At the r2SCAN level, Ni2RuAl3 (P4/mmm) shows a unscreened plasma energy of free electrons of 5.25 eV, a least unscreened plasma energy over polarisations of 3.74 eV, a lowest plasmon of 20.61 eV, a plasmonic quality −ε1/ε2 at 633 nm of 0.13, a sunlight absorbed by an opaque piece of 42 % and a daylight through a 10 nm film of 34 %.

According to r2SCAN+rVV10, Mg5InBi4 (C2/m) has a field gradient Vzz (In) of 15.0 ×10²¹ V/m², a field gradient's asymmetry (In) of 0.08, a quadrupole coupling size (In) of 281 MHz and a highest NQR line (In) of 46.7 MHz.

At the r2SCAN level, gallium tantalate (Pnc2) shows a bulk modulus of 215 GPa.

According to r2SCAN, LaYNiPt (Amm2) has a resistivity times mean free path along worst axis of 19.3 ×10⁻¹⁶ Ω m².

At the r2SCAN+rVV10 level, C10H16Cl4CoN6O2 (C2/c) shows a nearest neighbours (N–H) of 1.02 Å, a nearest neighbours (C–H) of 1.08 Å, a nearest neighbours (C–O) of 1.22 Å, a nearest neighbours (C–N) of 1.32 Å, a nearest neighbours (H–Cl) of 2.12 Å and a nearest neighbours (Co–Cl) of 2.25 Å.

At the r2SCAN level, Hf(AsO4)F (C2/m) shows a calculated least direct gap of 5.52 eV and a calculated band gap with spin-orbit coupling of 5.49 eV.

According to r2SCAN, WTe3O12 (P-1) has an electron density of states mass of 0.90 m_e, an effective density of conduction states at 300 K of 2.2e+19 per cm³, a distance to the next conduction band of 0.72 eV, a hole mass of 4.1 m_e, a hole density of states mass of 9.3 m_e and an effective density of valence states at 300 K of 7.1e+20 per cm³.

At the r2SCAN level, CaMg3Zn (P21/m) shows a unscreened plasma energy of free electrons of 4.89 eV, a least unscreened plasma energy over polarisations of 4.05 eV, a lowest plasmon of 10.87 eV, a plasmonic quality −ε1/ε2 at 633 nm of 1.1, a sunlight absorbed by an opaque piece of 22 % and a daylight through a 10 nm film of 27 %.

According to r2SCAN, NiRh3Pt4 (I4/mmm) has a resistivity times mean free path along worst axis of 6.78 ×10⁻¹⁶ Ω m² and a spin polarisation of current of -20 %.

At the r2SCAN level, MnFe2SnN (P4/mmm) shows a field gradient Vzz (Sn) of 5.68 ×10²¹ V/m², a field gradient's asymmetry (Sn) of 0.00, a field gradient Vzz (N) of 0.37 ×10²¹ V/m², a field gradient's asymmetry (N) of 0.00, a quadrupole coupling size (N) of 0.184 MHz and a highest NQR line (N) of 0.138 MHz.

According to r2SCAN, LaRh (Cmcm) has an elastic constant (C11) of 123 GPa, an elastic constant (C12) of 58.5 GPa, an elastic constant (C13) of 74.0 GPa, an elastic constant (C22) of 87.2 GPa, an elastic constant (C23) of 73.5 GPa and an elastic constant (C33) of 111 GPa.

At the r2SCAN level, Ba2AgZn4Ge3 (P-4m2) shows a colour CIELAB (L*) of 79, a colour CIELAB (a*) of -2, a colour CIELAB (b*) of 1 and a colour CIELAB (C*) of 2.

According to r2SCAN+rVV10, LiTl2GeCl5 (Cmc21) has an electrons per atom (filled shells, Cl 3p) of 5.5 and a band centre from the valence band top (filled shells, Cl 3p) of -2.29 eV.

According to r2SCAN, NaGaTa(PO4)3 (R3c) has an energy above hull of 2 meV/atom, a cohesive energy of 5.67 eV/atom, a density of 3.99 g/cm³ and a formation energy with spin-orbit coupling of -2.547 eV/atom.

At the r2SCAN+rVV10 level, SbPO2F6 (P-1) shows a distance to the next valence band of 0.30 eV.

At the r2SCAN level, V3Sn (Cmcm) shows a field gradient Vzz (Sn) of -2.50 ×10²¹ V/m² and a field gradient's asymmetry (Sn) of 0.51.

According to r2SCAN, Zn2Fe2OTe3 (P-4m2) has an elastic constant (C11) of 88.1 GPa, an elastic constant (C12) of 35.7 GPa, an elastic constant (C13) of 50.1 GPa, an elastic constant (C33) of 85.2 GPa, an elastic constant (C44) of 23.3 GPa and an elastic constant (C66) of 15.8 GPa.

According to r2SCAN, SrLaMg2 (Fm-3m) has a wavelength (dip in reflectance) of 460 nm and a reflectance (dip in reflectance) of 41 %.

At the r2SCAN level, tetragonal zircon bismuth vanadate (I41/amd) shows a mean electron mass of 1.40 m_e.

According to r2SCAN, Ce3In5 (Cmcm) has a calculated band gap of 0.00 eV.

According to r2SCAN, Ba8MgGa2 (Imm2) has a site moments (Mg) of 0.09 μB and a site moments (Ga) of -0.14 μB.

According to HSE06, Mn3VO8 (Cmc21) has a sizes of the largest moments within atomic spheres (Mn) of 2.67 μB and a sizes of the largest moments within atomic spheres (V) of 0.80 μB.

According to r2SCAN, ScZrTiAl (P4/nmm) has a mean Bader charge (Sc) of 1.01 e, a mean Bader charge (Zr) of -0.20 e, a mean Bader charge (Ti) of 0.58 e and a mean Bader charge (Al) of -1.39 e.

According to r2SCAN, La2PdPtSn4 (Amm2) has a states at Fermi level with spin-orbit coupling of 0.42 per eV per atom.